Simulation summary

We ran G0W0 with the Bethe-Salpeter equation (from r2SCAN) on Cs2TeO3 (P321) and found that its energy of the lowest direct exciton by G0W0 and the Bethe-Salpeter equation is 4.49 eV and its calculated binding energy of the exciton that the optical gap counts is 1.67 eV.